First-principles data

crystal & system & method & Wiberg bond index (WBI) for the Ti-O bond to the departing group & intrinsic atomic orbital partial charge on the central titanium atom [e] & net atomic charge of the leaving O from IAO population analysis [e] & forming-bond Ti–O Wiberg index \\
\hline
second transition state (TS2) in the mechanism by which H3PO4 cleaves the Ti–O bond of Ti(OH)3-OTi(OH)3 (a cluster representing TiO2) in water & no further explicit waters, etchant at 1 mol/L, a path on which the metal first binds the new group; at this point: Ti-O forms & ωB97M-V/SMD//B3LYP-D4 & 0.87 & 1.49 & -0.71 & 0.07 \\